α-vanadium(V) oxide [Pmmn, no. 59], Rh_V, 1 in 8 | r²SCAN+D3(BJ) | total spin magnetic moment of the cell: 2 Bohr magnetons | maximum local spin moment: 0.869 Bohr magnetons
intermetallic BaHfAu2Ga2(11-20) slab [P-6m2, no. 187], 4.4 Å film | DFT (PBEsol) | E_surf: 1.22 J m⁻²
Pb3Sn2Se4Te [Cm, no. 8], In_Pb (site 1 of 3), 1 in 9 | DFT (PBEsol) | computed energy separation between the highest filled and lowest empty states: 0.000 eV
Mg5S3Te2 [Immm] | PET-OMat-S (machine-learned potential) | bulk modulus B_0: 58 GPa